{"compound": "N-for-O substitution in amorphous In-Ga oxide with 2 In to every 1 Ga", "system": "at an O site originally bonded to Ga at 1.87 Å, Ga at 1.89 Å, In at 2.41 Å, In at 2.47 Å", "method": "HSE06 (relaxed in HSE06)", "remark": "a learned potential made the glass; not checked against measurements, and a related check on crystals missed; one site in one model; a lower form of another sort isn't counted", "transition level below conduction band (+1/0) [eV]": 1.14, "transition level above valence band (+1/0) [eV]": 1.31}
{"compound": "Si-terminated bare CoSi2(111) surface (outermost trilayer Si-Co-Si)", "system": "C atom (bonded to H and 2 C, and to Co of the surface; one of 2 alike) of intact adsorbed CpH, coverage 0.91 per nm²", "method": "r2SCAN ΔSCF on r2SCAN+rVV10 geometries", "remark": "its lab check passed, but had no case like this", "core-level C 1s binding energy (from the Fermi level, calibrated to one measured line) [eV]": 283.98}
{"compound": "supported Pt_3 cluster on Ru(0001) with a quarter-monolayer (2×2) adlayer of hcp-site O", "system": "unreacted with the surface", "method": "PBEsol", "remark": "the same calculation in r2SCAN+rVV10 missed its lab check", "energy of the heaped or upright form less the flat-lying form [eV]": 1.39}
{"compound": "the gas-phase ion-pair formation e⁻ + MoCp(NH2) → MoCp⁺ + NH2⁻ + e⁻", "method": "CCSD(T)//ωB97X-D3(BJ)", "remark": "not checked against measurements", "thermochemical threshold energy at 0 K [eV]": 9.43}